Simulation summary

Calculations on LaPdGe2Si (space group I4mm) (+1% biaxial strain in the (100) plane) with r²SCAN yield a minimum optical phonon frequency ω_min at the Γ point (imaginary modes negative) of 89.96 cm^-1.
With LDA, we obtain for Sc3Ni2Pt (space group P-3m1) a DOS near EF (about ±0.4 eV) of 0.681 states/eV per atom and a formation energy referenced to the Pm-3m phases of ScNi and ScPt of -10.98 meV/atom.
With PET-OMAD-S (machine-learned potential), we obtain for AgPbSb (space group F-43m) a bulk modulus B0 of 56 GPa.
Calculations on CsRbYInO4 (space group P2/m) with r²SCAN yield a volume of 17.0 A^3/atom.
With LDA, we obtain for ZrMoS4 (space group Pm) a DOS near EF (about ±0.2 eV) of 0.641 states/eV per atom.
With r²SCAN, we obtain for VF2Cl2 (space group P2/c) a highest spin moment of any atom of 0.837 μB.
With r2SCAN+SOC, we obtain for La2YSc (space group Pmmm) a DOS near EF (about ±0.2 eV) of 1.080 states/eV per atom and an average electron speed at the Fermi level of 3.290 10⁵ m/s.
With PBEsol, we obtain for K2InH5 (space group P4/mmm) a static dielectric constant of 11.5.
Calculations on Cd5STe2Se2 (space group P1) with PBEsol yield a directional harmonic mean hole mass ⟨1/mh*⟩⁻¹ of 0.166 mₑ, a highest Γ-point phonon frequency of the simulation cell of 259.5 cm^-1 and a formation energy referenced to the I-4 phases of Cd5STe4 and Cd5SSe4 of 5.529 meV/atom.
With r²SCAN, we obtain for La2ScInN (space group P4/mmm) a density of 6.181 g/cc, an average nearest-neighbor distance of 2.624 Å, a mean separation ⟨d⟩ between scandium and its 2 closest neighbors of 2.241 Å and a mean separation ⟨d⟩ between lanthanum and its 2 closest neighbors of 2.601 Å.
Calculations on YV2Sn2 (space group I4/mmm) (on the lattice of YV2Ge2) with r²SCAN (remark: without LO-TO splitting) yield a highest optical phonon frequency at Γ of 351 cm^-1.
Calculations on Y3PBi2 (space group P-3m1) with RPA@r2SCAN yield a ΔHf of -1.30 eV atom⁻¹.
With SG4, we obtain for KAlS2 (space group Ama2) (remark: doubtful) a directional harmonic mean hole mass ⟨1/mh*⟩⁻¹ of 2.094 mₑ.
Calculations on Cu2AgZn (space group P4/mmm) with r2SCAN+D3(BJ)-ATM yield a DOS near EF (about ±0.2 eV) of 0.268 states/eV per atom and an average electron speed at the Fermi level of 10.95 10⁵ m/s.
With PBEsol, we obtain for Ba3SrO4 (space group Pm-3m) (+1.5% shear strain between [110] and [001]) (remark: without LO-TO splitting) a highest optical phonon frequency at Γ of 219 cm^-1.
Calculations on wurtzite mercury sulfide with HSE06 yield a theoretical bandgap energy of 0.30 eV. Experiment gives HgS (α (cinnabar, hexagonal), P3121) a band gap of 2.0 eV.